Simulation summary

Crystal	Symmetry	Theory	Remark	PbCd3TeSSe2–PbMg3TeSSe2 mixing energy (Cm endmembers as reference) [meV per atom]
PbMgCd2TeSSe2	P1, no. 1	r2SCAN+rVV10	doubtful: it includes the strain energy of another functional's geometry	-0.262